Simulation summary

Crystal  Symmetry  Method  Result
Nb3As4  C2/m  r2SCAN+rVV10  crystal density 7.77 g cm⁻³; formation energy with respect to competing phases 32 meV/atom; cohesive energy of the solid 5.36 eV atom⁻¹; density of states at the Fermi level 0.22 per eV per atom
NbRuIn2Sn3  Fmm2  r2SCAN  crystal density 8.27 g cm⁻³; formation energy with respect to competing phases 95 meV/atom; cohesive energy of the solid 3.98 eV atom⁻¹; density of states at the Fermi level 0.41 per eV per atom
In2B3  C2/m  r2SCAN  crystal density 5.52 g cm⁻³; cohesive energy of the solid 4.65 eV atom⁻¹; density of states at the Fermi level 0.08 per eV per atom
Zn4SnO5  Pmn2_1  r2SCAN+rVV10  crystal density 5.77 g cm⁻³; formation energy with respect to competing phases 39 meV/atom; cohesive energy of the solid 4.03 eV atom⁻¹
Ba2AgC  P1  r2SCAN  crystal density 4.88 g cm⁻³; formation energy with respect to competing phases 13 meV/atom; cohesive energy of the solid 3.82 eV atom⁻¹; density of states at the Fermi level 0.51 per eV per atom
Sr2CuSbO6  Fm-3m  r2SCAN+U  crystal density 6.21 g cm⁻³; formation energy with respect to competing phases 66 meV/atom
BaMn3S4  Cmc21  r2SCAN  crystal density 3.86 g cm⁻³; cohesive energy of the solid 4.35 eV atom⁻¹
Zn3O2(CO3)  P1  r2SCAN+rVV10  crystal density 5.10 g cm⁻³; formation energy with respect to competing phases 45 meV/atom; cohesive energy of the solid 4.60 eV atom⁻¹
Th2Sc  I4/mmm  r2SCAN  crystal density 9.40 g cm⁻³; cohesive energy of the solid 5.25 eV atom⁻¹; density of states at the Fermi level 1.193 per eV per atom
Cu4AuPO4  P-1  r2SCAN+rVV10  crystal density 7.75 g cm⁻³; formation energy with respect to competing phases 36 meV/atom
Mn3Fe3Sc4Ga2O18  Cm  r2SCAN+U  crystal density 4.79 g cm⁻³
NiPd3O4  P2/m  r2SCAN+U+rVV10  crystal density 7.94 g cm⁻³; density of states at the Fermi level 0.238 per eV per atom